Q: What does r²SCAN+rVV10 give for ZrCuCsS<sub>3</sub> in #63?
A: The decomposition energy for release of solid S is 1.79 eV per S atom and the weight loss as sulfur in the first decomposition step is 5.6 %.

Task: estimate the r²SCAN+rVV10 result for RbLaS2 in R-3m.
Answer: decomposition energy for release of solid S 3.83 eV per S atom and weight loss as sulfur in the first decomposition step 11.1 %

Q: What does r²SCAN+rVV10 give for AcLuS<sub>3</sub> in #63 (remark: the crystal is unstable)?
A: The decomposition energy for release of solid S is 3.47 eV per S atom.